Calculated properties

Formula & Symmetry & Functional & Calculated density [g/cm³] & Energy relative to competing phases [meV/atom] & Cohesive energy (E_coh) [eV/atom] & DOS at EF [per eV per atom] \\
\hline
AlRu4Si3 & I4/mmm & DFT-r2SCAN & 8.59 & -3 & 6.08 & 0.17 \\